Simulation summary

Task: estimate the r²SCAN+rVV10 result for InGaTe3 (Cmc21) (+4.5% uniaxial strain along [100]).
Answer: average volume per atom 33 Å³/atom